First-principles data

rev-vdW-DF2 predicts that the band of the O-H stretch of OH bonded to Si (one mode per cell) at the reacting site before the step O-SiMe3* + SiH2(NEt2)2 → O-SiH2(NEt2)* + SiMe3(NEt2) (earlier: SiMe3(NMe2) binds at O-H and loses NMe2 as HNMe2) on α-cristobalite SiO2(101) with 4.9 single silanols per nm² (1.6 nm² cell) (remark: not checked against measurements) has an infrared intensity (per cell, field normal to the surface) of 27 km/mol.